Computed values

Task: estimate the LAK on r2SCAN geometries result for a Ga atom (bonded to 4 O; 3.30 Å from the defect) at an O vacancy (charge +2; the missing O was bonded to 1 In, 1 Ga and 1 Zn; nearest metals In at 1.9 Å, Zn at 2.0 Å, Ga at 2.5 Å, Ga at 3.1 Å and Ga at 3.3 Å) in a-InGaZnO₄ cooled at a rate of 270 × 10¹² K/s (remark: such values missed their lab check; a learned potential made the glass).
Answer: C_Q (e²qQ/h) of ⁷¹Ga 26.5 MHz

Q: What does DFT (r2SCAN) give for Si on Ti's site in Ti2AlC in P63/mmc?
A: The net Bader charge of silicon is 1.51 e, the Si site moment, m(Si) is 0.0 μB, the V_rel is -5.1 Å^3 and the shortest Si-C interatomic distance is 1.98 Å.

Task: estimate the r2SCAN on r2SCAN+rVV10 geometries result for a C atom (bonded to 3 H and C; C-C 1.55 Å; one of 3 alike) of intact adsorbed W(NtBu)2(NMe2)2 on bare α-Al2O3(0001) (coverage 0.73 per nm²).
Answer: ground-state QTAIM charge of C -0.04 e, Bader atomic charge q(C) in the core-hole final state, hole charge counted -1.10 e, extra electrons in the adsorbate's Bader volumes with the core hole relative to the ground state (overestimate of charge transfer) 0.17 and spread of initial-state C 1s binding-energy shifts over like sites (maximum minus minimum) 0.12 eV

Task: estimate the ωB97M(2)//PBE0-D3(BJ) result for the gas-phase reaction Ti(NEt2)4 → TiH(NEt2)3 + EtN=CHMe (remark: not checked against measurements).
Answer: enthalpy change of the reaction at 298 K 160.6 kJ/mol